According to LAK on r²SCAN geometries, an O atom (bonded to 1 In and 2 Ga; 3.12 Å from the defect) at interstitial H (charge -1; as H on metal; nearest metals Ga at 1.5 Å, Zn at 2.5 Å, In at 2.6 Å, Zn at 2.9 Å and In at 3.3 Å) in amorphous InGaZnO4 (cooled at 270 K/ps) (remark: such values missed their lab check; a learned potential made the glass; usually not the lowest form at this charge) has a quadrupole coupling C_Q of ¹⁷O of 5.09 MHz. According to r2SCAN, interfacial Ta in the Ru(0001)/N-TiN(111) coincidence interface (N-terminated TiN) (solute coverage 1 atom per 1.01 nm², 16:13 coincidence cell, 13.9° rotation, TiN strained 0.3% and 0.3%) (remark: this method missed its lab check; an idealized interface, with no sites tried inside the TiN) has a Rice-Wang change in the work of separation per solute atom (negative if embrittling) (solute on the Ru fracture surface) of 1.30 eV and a change in the work of separation per area (solute on the Ru fracture surface) of 0.21 J/m².